crystal, case, functional, remark, "defect formation energy, q = 0 [eV]", "defect formation energy, q = -1 [eV]", "defect formation energy, q = -2 [eV]"
an interstitial O2 molecule in amorphous Ga-Zn oxide (Ga:Zn = 1:1), "at a site beside a void where it rests at charge 0 as a triplet O2 molecule, with O bonded to no metal, and O bonded to Zn at 2.39 Å, Fermi level at the conduction band minimum, against O2 gas", DD-PBE0, "a learned potential made the glass; not checked against measurements, and a related check on crystals missed; without dispersion; one site in one model", 1.49, 0.02, -1.73